When polar o-ZrO₂ co-doped on the cation sublattice with Al (6.25%) and Ta (6.25%) (no applied stress, random alloy modelled by one Zr₂₈Al₂Ta₂O₆₄ SQS, single-domain, axis convention: 1 the longest axis, 3 parallel to P on the fluorite-referenced branch) is calculated with hybrid DFT (HSE06) (remark: not checked against measurements), the piezoelectric constant e33 is -1.89 C/m², the piezoelectric constant e31 is -3.25 C/m², the piezoelectric constant e32 is -2.17 C/m², the piezoelectric constant e15 is -0.58 C/m² and the piezoelectric constant e24 is 0.74 C/m².
When AlN (wurtzite), Mg content 16.7% and Ti content 16.7% of cation sites ((0001) film, 0% epitaxial strain, one Al₃₂Mg₈Ti₈N₄₈ SQS supercell, single-domain state) is calculated with DFT (r2SCAN) (remark: not checked against measurements), the piezoelectric constant e33 is 1.82 C/m², the piezoelectric constant e31 is -0.56 C/m², the piezoelectric constant e15 is -0.21 C/m² and the piezoelectric constant e31,f of a clamped film is -1.39 C/m².
When wurtzite Al0.75Sc0.25N with Si on 12.5% of the cation sites and compensating vacancies on 4.17% of the cation sites (stress-free, one quasi-random Al28Sc12Si6N48 cell, single domain) is calculated with DFT (LDA) (remark: not checked against measurements), the piezoelectric constant e33 is 2.46 C/m², the piezoelectric constant e31 is -0.60 C/m², the piezoelectric constant e15 is -0.27 C/m² and the piezoelectric constant e31,f of a clamped film is -1.86 C/m².
We ran DFT (PBEsol) on wurtzite Al0.67Sc0.33N with Be on 6.25% of the cation sites and compensating vacancies on 2.08% of the N sites (stress-free, one quasi-random Al29Sc16Be3N47 cell, single domain) (remark: not checked against measurements) and found that its piezoelectric constant e33 is 2.77 C/m², its piezoelectric constant e31 is -0.67 C/m², its piezoelectric constant e15 is -0.24 C/m² and its piezoelectric constant e31,f of a clamped film is -2.57 C/m².